Computed values

C₃₈H₄₀Cl₆N₆O₂S₂ in P-1 (external pressure of 2 GPa) was studied in LDA, where its calculated band gap equals 0.52 eV.

Within vdW-DF2, C₄N₅Te₃ in P-1 (remark: doubtful: it includes the strain energy of another functional's geometry) is found to have a formation energy from the elements of 0.59 eV/atom.

Within PET-MAD-S 1.6 (machine-learned potential), AgSbTe₂ in Cmmm is found to have a bulk elastic modulus of 49 GPa. In the lab, AgSbTe2 (Fm-3m) shows a bulk modulus of 45 GPa.

Tl2RuCl2Br4 in C2/m (-1.5% biaxial strain in the (010) plane) was studied in SOGGA, where its average DOS within approximately ±0.2 eV of the Fermi level equals 0.531 states/eV per atom, its spin polarisation near the Fermi level equals -81.06 %, its highest spin magnetic moment among all atomic sites equals 1.252 μ_B, its energy relative to the unstrained structure equals 1.277 meV/atom and its mean in-plane stress (negative in compression) equals -0.468 GPa.

WPd2NiGe2 in P-4m2 (at 3 GPa) was studied in SevenNet-l3i5 (machine-learned potential), where its cell volume per atom equals 14.7 Å³/atom.

Nb₄Al in Fmmm (+1.5% uniaxial strain parallel to [001]) was studied in optB88-vdW, where its average DOS within approximately ±0.2 eV of the Fermi level equals 1.007 states/eV per atom.

Within HSE06, PbAg₂GeO₄ in I222 (external pressure of 16 GPa) (remark: doubtful) is found to have a calculated smallest direct gap of 2.681 eV and a hole effective mass (harmonic mean over directions) of 0.782 m0.

Within PET-OMAD-S+D3(BJ) (machine-learned potential), Y₃LuS₄Te₂ in P-1 (36% unlike-species pairs, P-1 ordering) is found to have a formation energy from the elements of -1.88 eV/atom.

RbBr in R3m (at the lattice parameters of RbCl) was studied in LDA, where its calculated band gap equals 4.55 eV. Measurements on unstrained RbBr (rocksalt, Fm-3m) find a band gap of 7.4 eV.

Within SevenNet-l3i5 (machine-learned potential), Cd₄HgTe₂Se₃ in Cm is found to have a C44 of 10.69 GPa, an isotropic Poisson ratio (VRH) of 0.351, an aggregate compressional wave velocity VP of 3.058 km/s, a polycrystalline transverse sound velocity of 1.464 km/s and a Debye temperature derived from elastic moduli of 153.4 K.

Pt₅Al₆ in Immm was studied in r²SCAN, where its D_calc equals 11.37 g cm⁻³, its mean nearest-neighbour distance equals 2.573 Å, its lattice parameter a equals 4.208 Å, its b equals 6.260 Å, its c-axis length equals 12.61 Å and its average distance from the Pt site to its first coordination shell equals 2.785 Å.

La₆GeTe₃S₂ in C2/m (+1.2% uniaxial strain parallel to [010]) was studied in HSE12s+SOC, where its calculated band gap equals 0.00 eV.

Within r²SCAN, Sn₃Hf₃C₄Ge₂ in P3m1 (external pressure of 1 GPa) is found to have a D_calc of 8.020 g cm⁻³, a mean nearest-neighbour distance of 2.234 Å and an average distance from the Hf site to its first coordination shell of 2.159 Å.

Within MACE-MPA-0 (machine-learned potential), RuAu₃Al₄ in P4/mmm is found to have a cell volume per atom of 15.4 Å³/atom.

AgNi in P4/mmm was studied in SevenNet-l3i5 (machine-learned potential), where its lowest zone-centre optic mode frequency (negative when imaginary) equals 165.6 cm^-1.

SnS₂ in P-6m2 was studied in r2SCAN+D3(BJ), where its D_calc equals 4.301 g cm⁻³, its mean nearest-neighbour distance equals 2.609 Å, its lattice parameter a equals 3.570 Å, its c-axis length equals 19.18 Å and its average distance from the Sn site to its 6 nearest neighbors equals 2.609 Å. Experimentally, SnS2 (α) has a density of 4.5 g/cm³.